First-principles data

r2SCAN+rVV10 shifted to the HSE06 gap gives C2H2BClF3N (P-1) a refractive index at 589 nm (nearly perpendicular to the ac plane) of 1.48, a refractive index at 589 nm (at 19° from c) of 1.61 and a refractive index at 589 nm (at 22° from a) of 1.62.

r2SCAN+rVV10 predicts that BaPa2S6 (P-31m) has a formation energy of -1.95 eV/atom.

r2SCAN+rVV10 predicts that Ca3AsP2 (P-62m) has a computed least direct gap of 1.34 eV.

DFT (r2SCAN) gives silver sulfite (P2_1/c) a distance to the next valence band of 0.10 eV.

DFT (r2SCAN) predicts that PdSi64 (R-3m) has a mean Bader basin volume (Pd) of 18.7 Å³ and a mean Bader basin volume (Si) of 20.1 Å³.

DFT (r2SCAN) gives Sc2Se2S (Immm) a mean Bader basin volume (Sc) of 10.5 Å³, a mean Bader basin volume (Se) of 32.2 Å³ and a mean Bader basin volume (S) of 30.5 Å³.

DFT (r2SCAN) gives Y3NiIn2Ga3 (P-62m) a plasma frequency of 2.88 eV, a rms Fermi velocity of 4.16 ×10⁵ m/s, a resistivity times mean free path of 27.8 ×10⁻¹⁶ Ω m², a lowest plasma frequency of 2.12 eV, a highest plasma frequency of 3.19 eV and a resistivity times mean free path along best axis of 24.5 ×10⁻¹⁶ Ω m².

r2SCAN + spin-orbit coupling predicts that K2PbS2 (P2_1/c) has a valence spin splitting of 0.00 meV, a valence spin splitting coefficient α of 0.00 eV Å, a conduction spin splitting of 0.00 meV and a conduction spin splitting coefficient α of 0.00 eV Å.

DFT (r2SCAN) gives L21 Au2HfIn a bulk modulus of 145 GPa.

r2SCAN+rVV10 predicts that AgBi2F12 (P-1) has a magnetic moment of 0.00 μB/atom.

DFT (r2SCAN) predicts that LuPdGa2 (Cmcm) has an interband ε2 (0.5 eV) of 39, an interband ε2 (0.75 eV) of 26, an interband ε2 (1 eV) of 26, an interband ε2 (1.25 eV) of 30, an interband ε2 (1.5 eV) of 25 and an interband ε2 (2 eV) of 18.

DFT (r2SCAN) predicts that MgCu5In7 (Imm2) has a nearest neighbours (Cu–Cu) of 2.58 Å, a nearest neighbours (Cu–In) of 2.72 Å and a nearest neighbours (Mg–In) of 2.80 Å.

r2SCAN+rVV10 gives NaCaScBr6 (P-31c) a field gradient Vzz (Na) of -0.01 ×10²¹ V/m², a field gradient's asymmetry (Na) of 0.00, a quadrupole coupling size (Na) of 0.025 MHz, a highest NQR line (Na) of 0.013 MHz, a field gradient Vzz (Ca) of 0.60 ×10²¹ V/m² and a field gradient's asymmetry (Ca) of 0.00.

r2SCAN+rVV10 predicts that La4IrPtI2 (P2/m) has a plasma frequency of 2.48 eV, a rms Fermi velocity of 3.55 ×10⁵ m/s, a resistivity times mean free path of 29.8 ×10⁻¹⁶ Ω m², a lowest plasma frequency of 1.20 eV, a highest plasma frequency of 3.12 eV and a resistivity times mean free path along best axis of 18.8 ×10⁻¹⁶ Ω m².

r2SCAN+rVV10 predicts that Ba8Au2O (C2/m) has a states at Fermi level with spin-orbit coupling of 0.67 per eV per atom.

DFT (r2SCAN) predicts that Ba2AgAu3Sn4 (P-4m2) has an interband ε2 (3 eV) of 11 and an interband ε2 (5 eV) of 6.2.

DFT (r2SCAN) predicts that ScZr2 (P6/mmm) has a quadrupole coupling size (Zr) of 35.1 MHz and a highest NQR line (Zr) of 10.5 MHz.

hybrid DFT (HSE06) gives Ca2AuP (R-3m) a computed band gap of 0.51 eV.

DFT (r2SCAN) gives zircon-type holmium phosphate an elastic constant (C11) of 299 GPa, an elastic constant (C12) of 32.7 GPa, an elastic constant (C13) of 104 GPa, an elastic constant (C33) of 393 GPa, an elastic constant (C44) of 81.4 GPa and an elastic constant (C66) of 19.9 GPa.

DFT (r2SCAN) gives La3Pd8Cu (R3m) an electrons per atom (filled shells, Cu 3d) of 9.8 and a band centre from the Fermi level (filled shells, Cu 3d) of -2.21 eV.

DFT (r2SCAN) predicts that VRhGa (P6_3/mmc) has a colour CIELAB (L*) of 82, a colour CIELAB (a*) of 1, a colour CIELAB (b*) of 3 and a colour CIELAB (C*) of 3.

DFT (r2SCAN) predicts that NdNi2Si2 (I4/mmm) has a states at the Fermi level per eV per atom of its element (Nd 5d) of 0.68, a states at the Fermi level per eV per atom of its element (Ni 3d) of 0.74 and a states at the Fermi level per eV per atom of its element (Si 3p) of 0.33.

DFT (r2SCAN) predicts that Fe2NiAuN (P4/mmm) has a states at the Fermi level per eV per atom of its element (Fe 3d) of 0.54, a states at the Fermi level per eV per atom of its element (Ni 3d) of 0.47, a states at the Fermi level per eV per atom of its element (Au 5d) of 0.099 and a states at the Fermi level per eV per atom of its element (N 2p) of 0.077.

r2SCAN+U predicts that graftonite-type manganese(II) phosphate has an electron effective mass of 0.48 m_e.

DFT (r2SCAN) gives Ca3Al2O6 (I4/mmm) a distance to the next valence band of 0.16 eV.

DFT (r2SCAN) predicts that ZrTi5Ga3 (P6_3/mcm) has a formation energy of -0.45 eV/atom.

r2SCAN+rVV10 gives C5H8LiNO4 (P2_12_12_1) a hole mass (along b) of 2.0 m_e, a hole mass (along a) of 13 m_e and a hole mass (along c) of 27 m_e.

DFT (r2SCAN) predicts that LiCeClF4 (C2/m) has a mean Bader basin volume (Li) of 3.1 Å³, a mean Bader basin volume (Ce) of 15.3 Å³, a mean Bader basin volume (Cl) of 31.2 Å³ and a mean Bader basin volume (F) of 16.3 Å³.

r2SCAN+rVV10 predicts that C16H22F4I2N2 (P-1) has a field gradient Vzz (N) of -8.63 ×10²¹ V/m², a field gradient's asymmetry (N) of 0.18, a quadrupole coupling size (N) of 4.27 MHz, a highest NQR line (N) of 3.39 MHz, a field gradient Vzz (I) of 131 ×10²¹ V/m² and a field gradient's asymmetry (I) of 0.11.

DFT (r2SCAN) gives CaIrCuSi2 (I-4m2) a formation energy of -0.66 eV/atom.

DFT (r2SCAN) predicts that Zr2NiSiP (P6_3/mmc) has an interband ε2 (3 eV) of 17 and an interband ε2 (5 eV) of 9.9.

DFT (r2SCAN) gives La5Y2In (Fmm2) a states at the Fermi level of 1.44 per eV per atom.